First-principles data

Within r2SCAN+rVV10, a single nitrogen atom on the (100) face of gold is found to have a distance to the nearest Au atom (at the easiest hop's saddle) of 2.01 Å, a height above the clean surface's outermost atom (at the easiest hop's saddle) of 1.09 Å, a Bader charge (at the easiest hop's saddle) of -0.59 e and a magnitude of its Hirshfeld spin moment (at the easiest hop's saddle) of 0.78 μB.

Within HSE06 on r2SCAN geometries, an O atom (bonded to 3 Ga; 3.24 Å from the defect) at interstitial H (charge -1; as a hydroxyl; nearest metals Ga at 2.3 Å, Ga at 2.5 Å, Ga at 2.6 Å, Zn at 2.7 Å and Ga at 2.9 Å) in amorphous GaZnO_x (Ga/Zn = 5/1) (remark: such values missed their lab check; a learned potential made the glass; metals trap two of the electrons) is found to have a quadrupole coupling C_Q of ¹⁷O of 4.62 MHz.